Computed values

Crystal & Symmetry & System & Functional & Result \\
\hline
Ga6AsSb5 & C2 & - & hybrid DFT (HSE06) & calculated maximum gap around the Fermi energy 0.775 eV; calculated ε(lowest unoccupied) − ε(highest occupied) 0.775 eV \\
Pt$_2$Pd & I4/mmm & $\mathrm{V_{Pd}}^{×}$, 27-atom cell & DFT (r2SCAN) & D(E) averaged from about 0.4 eV below to about 0.4 eV above E$_F$ 1.412 states/eV per atom \\
4H-ZnS & P63mc & Pt substituting for Zn (site 1 of 2), 1 in 16 & PET-OMat-S+D3(BJ) (machine-learned potential) & energy of substitution 3.08 eV \\
AgCuGa & P$\bar{6}$m2 & $\mathrm{Zn_{Ga}}$, 1 in 12 & DFT-PBEsol & D(E) averaged from about 0.4 eV below to about 0.4 eV above E$_F$ 0.267 states/eV per atom \\
Cd$_3$SbClI$_2$ & Pm & - & DFT (r2SCAN) & lattice parameter along the a axis 7.384 Å; unit-cell edge length b 4.727 Å; c 7.748 Å \\
Zr$_2$Ge & P4/nmm & - & hybrid DFT (HSE06) & D(E) averaged from about 0.2 eV below to about 0.2 eV above E$_F$ 0.542 states/eV per atom \\
YSc$_2$Sb$_3$ & - & thin film exposing the (100) face, about 8 Å thick ({110} on the underlying cubic axes) & DFT-PBEsol & E$_{vac}$ − E$_F$ 4.09 eV \\
Zr3Fe2Cu & P4/mmm & - & r²SCAN+rVV10 & V/N 16.1 Å3/atom \\
Ti$_3$MoIr$_2$(0 1 0) & Cmmm & 13.1 Å film & DFT (r2SCAN) & E$_{vac}$ − E$_F$ 4.41 eV \\
PrPdGa & Pnma & (010) surface, 4.5 Å film & DFT-PBEsol & ⟨d$_{NN}$⟩ 2.623 Å; slab thickness between the outermost nuclei 2.286 Å; shortest interatomic distance d$_{min}$ 2.501 Å \\
MgZn$_5$S$_5$Se & P3m1 & $\mathrm{Se_{S}}^{×}$ (site 5 of 5), 48-atom cell & r²SCAN+rVV10 & calculated maximum gap around the Fermi energy 2.206 eV; calculated ε(lowest unoccupied) − ε(highest occupied) 2.206 eV \\
Rh$_3$Ni$_4$ & - & thin film exposing the (001) face, about 12 Å thick ({100} on the underlying cubic axes) & DFT (r2SCAN) & net spin moment 0.91 μ_B/atom \\